DFT results

YAuPb (space group F-43m), (110) surface, 9.5 Å film / DFT-PBE / density of states within about 0.2 eV of the Fermi level: 0.451 states/eV per atom
MoReS₄ (space group Cm), 2D form, N = 2 layers / DFT (LDA) / density of states within about 0.2 eV of the Fermi level: 0.433 states/eV per atom
V2AlC MAX phase (space group P63/mmc), (10-10) surface, 7.6 Å film / DFT (LDA) / density of states within about 0.2 eV of the Fermi level: 0.936 states/eV per atom
stage-1 LiC₆ / PBE+D3(BJ) / density of states within about 0.2 eV of the Fermi level: 0.158 states/eV per atom
Pt₂Si₃ (space group P6₃/mmc), (0001) surface plane, slab thickness = 12.0 Å / DFT-PBE / density of states within about 0.2 eV of the Fermi level: 0.298 states/eV per atom
Ni₃Sn₂Sb₂ (space group C2/m), (0 0 1) surface plane, slab thickness = 10.2 Å / DFT-r2SCAN / density of states within about 0.2 eV of the Fermi level: 0.414 states/eV per atom
NiAl (nickel monoaluminide), (110)-cut slab, t ≈ 10 Å, outermost Al atoms replaced with In / DFT-PBEsol / density of states within about 0.2 eV of the Fermi level: 0.510 states/eV per atom
MnP-type nickel monosilicide (space group Pnma), (0 0 1) surface plane, slab thickness = 11.2 Å / DFT-PBE / density of states within about 0.2 eV of the Fermi level: 0.390 states/eV per atom
Ni₃Pd, (111)-cut slab, t ≈ 8 Å, outermost Ni atoms replaced with Au / DFT-PBE / density of states within about 0.2 eV of the Fermi level: 1.210 states/eV per atom / spin polarisation near the Fermi level: -73.76 % / largest spin moment on one atom: 0.730 μB
PtSn₄ (space group Ccce), (1 1 0) surface plane, slab thickness = 8.4 Å / DFT-PBE / density of states within about 0.2 eV of the Fermi level: 0.460 states/eV per atom
B2 MgAu (space group Pm-3m) / DFT (LDA) / density of states within about 0.2 eV of the Fermi level: 0.272 states/eV per atom / mean Fermi velocity: 13.06 10⁵ m/s
InMnPCl (space group R3m), 2D form, 1-layer slab / DFT (LDA) / density of states within about 0.2 eV of the Fermi level: 0.633 states/eV per atom / spin polarisation near the Fermi level: -16.47 % / largest spin moment on one atom: 3.179 μB
Ti₄VN₅ (space group Immm), (0 0 1) surface plane, slab thickness = 14.8 Å / DFT-PBEsol / density of states within about 0.2 eV of the Fermi level: 0.463 states/eV per atom
1T'-molybdenum ditelluride, 2D form, N = 2 layers / DFT-PBE / density of states within about 0.2 eV of the Fermi level: 0.308 states/eV per atom
WCrN₂ (space group I4mm), (1 1 0) surface plane, slab thickness = 5.9 Å / DFT (LDA) (remark: doubtful: the k-mesh, or the interpolation on it, may be too coarse) / density of states within about 0.2 eV of the Fermi level: 0.436 states/eV per atom
D022 vanadium trialuminide / WC / density of states within about 0.2 eV of the Fermi level: 0.250 states/eV per atom / mean Fermi velocity: 2.000 10⁵ m/s